Formula  Space group  Functional  Formation energy referenced to the P63/mmc phases of ScCuO2 and ScAgO2 [meV per atom]
Sc4Cu3AgO8  Imm2  r2SCAN  7.028